{"compound": "HfRuFeGe", "space_group": "F4̄3m", "method": "r2SCAN meta-GGA", "D_calc [g/cm^3]": 12.01, "average nearest-neighbor distance [Å]": 2.636, "a-axis lattice constant [Å]": 6.088, "average of the 8 shortest interatomic distances from the Hf site [Å]": 2.636}
{"compound": "Sc₂PdNi₃Al₂", "space_group": "P3m1", "method": "r2SCAN meta-GGA", "D_calc [g/cm^3]": 5.873, "average nearest-neighbor distance [Å]": 2.504, "a-axis lattice constant [Å]": 4.105, "unit-cell parameter c [Å]": 8.263, "average of the 14 shortest interatomic distances from the Sc site [Å]": 2.916}